DFT results

1. (0001) surface of α-quartz SiO2 bearing 9.7 geminal silanols per nm², band of the symmetric Si-C stretch of CH3 bonded to Si (mixed with the symmetric Si-O stretch of O bonded to two Si; one mode per cell) at the reacting site after the step O-H* + SiMe3(NMe2) → O-SiMe3* + HNMe2, 1.4 nm² surface cell: DFT (PBEsol) (remark: not checked against measurements; the product may have lower forms; less sure, as it couples to atoms that were held) IR intensity per cell with the field normal to the surface 2.3 km/mol